{"formula": "Sc3Ag2Zn2", "sg": "Immm", "case": "neutral Zn vacancy, Zn-rich", "xc": "r2SCAN", "E_form [eV]": 1.46}
{"formula": "Hf2GeN", "sg": "P63/mmc", "case": "neutral vacancy on the N sublattice (V_N), N-rich", "xc": "r2SCAN", "E_form [eV]": 3.72}